DFT results

Q: What does PBEsol give for the antipolar Pbca phase of HfO2 (polar-phase (001) in-plane lattice, ε_∥ = +2%, this phase in its lowest-energy epitaxial orientation) (remark: not checked against measurements)?
A: The shortest pseudocubic lattice parameter is 4.914 angstrom, the intermediate-length cell edge in the pseudocubic setting is 5.118 angstrom and the pseudocubic long-axis length is 5.333 angstrom.

Q: What does r2SCAN give for IrSn2 (Fm-3m)?
A: The a-axis length is 6.367 angstrom.
In experiments on it, a = 6.34 Å (cF12).

Q: What does LAK ΔSCF on r2SCAN geometries give for a Ga atom (neighbours O at 1.81, 1.82 and 1.92 Å; H at 1.66 Å; nearest metal Zn at 3.05 Å; 1.66 Å from the defect) at an O vacancy holding two H (charge 0; as two H on metals; the missing O was bonded to 2 In and 1 Ga; nearest metals Ga at 1.9 Å, In at 2.0 Å, In at 2.5 Å, Zn at 3.1 Å and Ga at 3.4 Å) in amorphous InGaZnO4 (cooled at 3 K/ps) (remark: not checked against measurements; a learned potential made the glass)?
A: The ΔE_B(Ga 2p) with respect to the pristine-film Ga average is 0.20 eV.

Task: estimate the PBEsol (partly with r2SCAN force constants) + T-matrix and Boltzmann transport result for Pd on C's site in 4H-SiC (P63mc) (4H polytype, hexagonal (h) C site, charge +2, no free-carrier scattering, 1e20 defects/cm³) (remark: the same calculation in r2SCAN missed its lab check on dopants that give free carriers; from a small supercell, whose images affect the defect strongly).
Answer: mean phonon-defect scattering rate τ⁻¹ at 2 THz from the mass perturbation V_M alone 1.2 ns⁻¹, mean phonon-defect scattering rate τ⁻¹ at 3 THz from the mass perturbation V_M alone 9.4 ns⁻¹, mean phonon-defect scattering rate τ⁻¹ at 4 THz from the mass perturbation V_M alone 66 ns⁻¹, mean phonon-defect scattering rate τ⁻¹ at 6 THz from the mass perturbation V_M alone 260 ns⁻¹, mean phonon-defect scattering rate τ⁻¹ at 8 THz from the mass perturbation V_M alone 74 ns⁻¹ and mean phonon-defect scattering rate τ⁻¹ at 12 THz from the mass perturbation V_M alone 80 ns⁻¹

Task: estimate the PBEsol result for Al-substituted Pbca ZrO2 (antipolar orthorhombic), Al/(all cations) = 6.25%, compensating O vacancy site fraction = 1.56% (on a (111) polar-phase template at +3% epitaxial strain, in its own energetically favored orientation, one Zr30Al2O63 quasirandom configuration) (remark: not checked against measurements).
Answer: shortest pseudocubic lattice parameter 5.093 angstrom, intermediate-length cell edge in the pseudocubic setting 5.110 angstrom and pseudocubic long-axis length 5.302 angstrom

Q: What does harmonic transition-state theory on optB88-vdW//rev-vdW-DF2 give for the reaction of adsorbed acac with adsorbed O to give adsorbed CH3C(O)CC(CH3)O and OH on Ir(111) (acac: acetylacetonate) (remark: the same calculation in rev-vdW-DF2 missed its lab check on barriers)?
A: The lg(k_f/s⁻¹) at 200 °C, site-normalised, unit coverages is 5.6, the lg(k_f/s⁻¹) at 300 °C, site-normalised, unit coverages is 7.0, the lg(k_f/s⁻¹) at 400 °C, site-normalised, unit coverages is 8.0 and the log10 of the reverse reaction rate per site in s⁻¹ at unit coverages and 300 °C is 5.2.

Q: What does PBEsol give for platinum substituting for nickel in MnP-type nickel monosilicide (Pnma) (remark: not checked against measurements)?
A: The algebraically smallest eigenvalue of P_ij, the elastic dipole tensor (positive if the crystal expands) is 7.5 eV, the P_2, elastic dipole tensor eigenvalue with P_1 ≤ P_2 ≤ P_3 (positive for expansion) is 7.9 eV and the P_1 (elastic dipole principal values ordered P_1 ≥ P_2 ≥ P_3, positive for dilatation of the crystal) is 8.5 eV.

Q: What does scalar-relativistic PBE0 give for a neutral Kr atom interacting with a neutral Nb atom in vacuum (vs. E_cm, classical scattering on the repulsive part of V(r), lowest state found) (remark: not checked against measurements)?
A: The MTCS at 100 eV is 4.98 Å², the MTCS at 300 eV is 3.05 Å², the MTCS at 1000 eV is 1.59 Å² and the MTCS at 3000 eV is 0.834 Å².

Task: estimate the HISS result for amorphous In2O3 containing an H_i defect (remark: a learned potential made the glass; not checked against measurements).
Answer: std. dev. over sites of the lowest single-hop barrier for the proton to move to another O, charge +1 0.20 eV

Q: What does PBEsol on rescaled r2SCAN geometries give for the V_Al–B complex in RhAl (rhodium aluminide) (Pm-3m) (B with 4 Rh and 1 Al neighbors, incl. vacancy formation, μ_B from α-rhombohedral B, μ_Al from pure Al) (remark: not checked against measurements)?
A: The solution energy without ZPE correction is 3.01 eV.

Task: estimate the optB88-vdW//r2SCAN+rVV10 result for the reaction O-H* + SiMe3(NMe2) → O-SiMe3* + HNMe2 (SiMe3(NMe2) = (dimethylamino)trimethylsilane) on amorphous WO3 with 4.1 OH per nm² (a model of tungsten's native oxide) (1.46 nm² cell) (remark: not checked against measurements; one patch of a glass that a learned potential made).
Answer: E(adsorbed products) − E(separated reactants) -0.93 eV, ΔE, separated reactants → separated products -0.79 eV and desorption energy of the gaseous by-product 0.14 eV

Task: estimate the one-shot HSE06 on r2SCAN+rVV10 orbitals and geometries result for a theta-Al2O3 (100) slab model (space group C2/m, 2 cation layers, no substrate) (Miller indices referred to a 11.8 × 2.9 × 5.6 Å cell, clean surface) (remark: not checked against measurements).
Answer: surface formation energy (mean of both faces) 0.62 J m-2, energy relative to the bulk α (corundum, R-3c) phase 361.2 meV per cation and energy of the crystal that it was cut from relative to the bulk α (corundum, R-3c) phase 45.1 meV per cation

Task: estimate the LC-ωPBE-D3(BJ)/SMD//B3LYP-D4 result for the aqueous cleavage of the Si-O bond of Si(OH)2-O in the ring Si(OH)2O(Si(OH)2O)3 (a cluster model of SiO2) by HF with H3O⁺ (associative mechanism, 3 additional explicit waters, preformed etchant complex at 1 mol/L) (remark: this method missed its lab check; the change with temperature is unreliable).
Answer: decadic logarithm of the Eyring–Polanyi rate per bond in s⁻¹ at 80 °C with the pre-formed etchant complex at 1 mol dm⁻³ 3.9

Q: What does ωB97M-V//ωB97X-D3(BJ) give for the gas-phase dissociative electron attachment e⁻ + Ru(EtCp)Me → Ru(EtCp)⁻ + CH3 (remark: not checked against measurements; a ground state's spin is unsure)?
A: The thermodynamic threshold energy at 0 K is 2.59 eV.

Q: What does r2SCAN give for (O2)_i in a-InZnO (In:Zn = 1:2) (at a site beside a void where it rests at charge 0 as a triplet O2 molecule, with O bonded to Zn at 2.17 Å, Zn at 2.43 Å, and O bonded to no metal) (remark: a learned potential made the glass; not checked against measurements, and a related check on crystals missed; one site in one model; in a larger cell the conduction band may take its electrons)?
A: The transition level (2−/0) below E_c is 0.25 eV and the double acceptor level (2−/−) below E_c is -0.12 eV.

Task: estimate the CCSD(T)//ωB97X-D3(BJ) result for the gas-phase dissociation ZnCl2(PH3) → ZnCl(PH3) + Cl (remark: not checked against measurements).
Answer: BDE at 0 K 4.60 eV

Task: estimate the r2SCAN+rVV10 result for the reaction Si-O + H2O → Si-OH + H-O of one molecule with one Si-O bond in Si2N2O with an amorphous structure (pre-reaction complex at one representative 1.61 Å Si–O bond, attacked Si coordinated by 3 O and 1 N, leaving O by 2 Si, Si–O–Si angle 122°) (remark: a learned potential made the glass).
Answer: net Bader charge of the silicon atom under attack 3.23 e, leaving O Bader charge -1.64 e, partial charge (Bader) on the molecule's O -1.30 e and net Bader charge on the transferring H 0.61 e

Q: What does r2SCAN+rVV10 give for SiMe3Cl adsorbed on hydroxylated rutile SnO2(110), with 4.7 terminal OH and 4.7 bridging OH per nm² (0.78 intact molecules per nm²)?
A: The adsorption-induced deformation energy of the surface is 0.02 eV, the E_def(adsorbate) is 0.00 eV, the interaction energy of adsorbate and substrate frozen in their adsorbed geometries is -0.50 eV and the E_ads,nl (nonlocal dispersion part of the adsorption energy) is -0.32 eV.

Q: What does HSE06-D3(BJ)//r2SCAN+rVV10 give for the reaction SiH2Cl2(g) → SiH2Cl* + Cl* (dissociative adsorption; SiH2Cl goes to the Ge atom and Cl to the Sn atom) at the two atoms of one dimer (bare Ge and bare Sn) on otherwise H-terminated Ge(001)-(2×1) (slab model with a 2.56 nm² lateral cell) (remark: not checked against measurements)?
A: The adsorption energy of the reactant before it reacts (negative values mean binding) is -0.62 eV and the reaction energy with the separated reactants as the zero of energy, to the product is -1.61 eV.

Task: estimate the r2SCAN result for 6.25 cat.% Sc-doped tetragonal Hf0.5Zr0.5O2 (P42/nmc) with 1.56% compensating plus 3.12% uncompensated vacancies on the O sites (fully relaxed, single Hf15Zr15Sc2O61 SQS) (remark: the same calculation in r2SCAN+rVV10 missed its lab check; the tetragonal cell is distorted, and is tetragonal only on average).
Answer: mean static k value at fixed strain 48.8, lowest eigenvalue of the clamped static dielectric tensor 20.0, intermediate principal static dielectric constant (strain-clamped) 44.1 and largest principal static relative permittivity ε^S 82.2

Q: What does G0W0@r2SCAN + r2SCAN relaxation energies give for interstitial P in cubic Sc2O3 (Ia-3) (remark: a lower state may be missing; the guest may have taken a host atom's site; the host's gap may be too narrow; not converged with the cell's size; not checked against measurements)?
A: The transition level (3−/−) above E_v is 4.99 eV.

Q: What does scalar-relativistic Hartree-Fock give for a neutral Sn atom interacting with a neutral Cs atom in vacuum (head-on impact, CM-frame energies, lowest electronic state obtained) (remark: not checked against measurements)?
A: The distance of closest approach at 1 eV is 2.679 angstrom, the distance of closest approach at 3 eV is 2.430 angstrom, the distance of closest approach at 10 eV is 2.022 angstrom, the distance of closest approach at 30 eV is 1.671 angstrom, the distance of closest approach at 100 eV is 1.306 angstrom and the distance of closest approach at 300 eV is 1.020 angstrom.

Q: What does r2SCAN+rVV10 give for polar orthorhombic (Pca21) HfO2 with Al on 6.25% of the cation sites and Ta on 6.25% of the cation sites ((001) epitaxial film, -2% biaxial strain, alloy modeled by one Hf28Al2Ta2O64 SQS)?
A: The mean Bader net atomic charge on aluminum is 2.60 e, the mean Bader net atomic charge on hafnium is 2.72 e, the mean Bader net atomic charge on tantalum is 3.04 e and the mean Bader net atomic charge on oxygen is -1.37 e.

Q: What does r2SCAN+rVV10 give for La-W co-doped Pbcn HfO2 (6.25 cat.% La, 3.12 cat.% W) (fully relaxed, single Hf29La2WO64 SQS)?
A: The mean Bader net atomic charge on lanthanum is 2.17 e, the mean Bader net atomic charge on hafnium is 2.73 e, the mean Bader net atomic charge on tungsten is 3.16 e and the mean Bader net atomic charge on oxygen is -1.35 e.

Q: What does ωB97M-V//ωB97X-D3(BJ) give for the gas-phase electron-impact dissociative ionization e + Si(SiH3)F → SiF⁺ + SiH3 + 2e (remark: not checked against measurements)?
A: The thermodynamic threshold energy at 0 K is 9.61 eV.

Q: What does transition-state theory on rev-vdW-DF2//r2SCAN+rVV10 give for RuO4 adsorbed on a full inhibitor layer of thiophene (bound by thiophene → C4H4S*; 2.5 per nm²), less one molecule per cell, on bare Ru(0001) (1.57 nm² cell, gas at 10 Pa) (remark: not checked against measurements; with estimated vibrations)?
A: The log10 of the fractional coverage of physisorbed or chemisorbed intact molecules in equilibrium with the gas at 250 °C, not counting reactions is 0.0.

Q: What does RPBE//r2SCAN+rVV10 give for the etch step (*Si)SiH3 → *SiH + SiH2(g) (SiH2 leaving; once the site has reacted with 2 H2) on hydrogen-passivated Si(100)-2×1 surface with one hydrogen atom on each dimer atom (simulation box with 1.18 nm² in-plane area) (remark: r2SCAN+rVV10 missed its lab check on desorption; may include the relief of strain in an etched pit)?
A: The reaction energy for infinitely separated products is 2.02 eV.

Task: estimate the scalar-relativistic CCSD(T) result for a neutral C atom interacting with a neutral As atom in vacuum (head-on impact, CM-frame energies, lowest electronic state obtained) (remark: not checked against measurements).
Answer: distance of closest approach at 1000 eV 0.3711 angstrom and distance of closest approach at 3000 eV 0.2262 angstrom

Task: estimate the r2SCAN+rVV10 result for the band of the rock of NH2 bonded to Si (2 modes per cell) at the reacting site before the step N-H* + SiMe2(NMe2)2 → N-SiMe2(NMe2)* + HNMe2 on β-Si3N4(0001) with 6.0 NH2/nm² and 6.0 NH/nm² (computational cell 1.5 nm² in area) (remark: such values missed their lab check in r2SCAN+rVV10; less sure, as it couples to atoms that were held).
Answer: min. harmonic freq. in the band 875 1/cm, highest harmonic normal-mode frequency within the band 896 1/cm, harmonic wavenumber for polarization perpendicular to the surface 894 1/cm and harmonic frequency ω as probed by a surface-parallel IR field 879 1/cm

Q: What does PBE0-D3(BJ) give for gaseous Mn(acac)2 (acac: acetylacetonato)?
A: The permanent dipole moment is 0.00 D, the E_HOMO is -6.02 eV, the calculated energy difference between the LUMO and the HOMO is 4.51 eV, the zero-point correction is 590.6 kJ mol⁻¹, the standard-state entropy at 298 K is 579 J/(mol K) and the harmonic frequency of the strongest IR band is 1644 1/cm.

Task: estimate the HSE06 + transition-state theory with r2SCAN prefactors result for O-vacancy defect in an a-In-Zn-O film composition of In:Zn = 1:1 (atomic) (162-atom model no. 4) (remark: a learned potential made the glass; not checked against measurements; the highest saddle's energy is only estimated).
Answer: log10 of the defect diffusivity in cm²/s, charge +2, 100 °C -20.7, log10 of the defect diffusivity in cm²/s, charge +2, 200 °C -16.7, log10 of the defect diffusivity in cm²/s, charge +2, 300 °C -14.1 and log10 of the defect diffusivity in cm²/s, charge +2, 400 °C -12.2

Task: estimate the r2SCAN+rVV10 result for the reaction O-H* + Hf(NMe2)4 → O-Hf(NMe2)3* + HNMe2 (Hf(NMe2)4 = tetrakis(dimethylamido)hafnium) at a full inhibitor layer of acetic acid (bound by AcOH + OH* → C2H3O2* + H2O; 0.7 per nm²) on SiOCH, modeled as methylated amorphous SiO2 with 2.8 Si-CH3 and 1.4 OH per nm² (1.45 nm² of surface per supercell) (remark: not checked against measurements; one patch of a glass that a learned potential made; the slab may have a lower form; the top may be a constrained point on the way into the layer).
Answer: TS energy relative to separated reactants -0.26 eV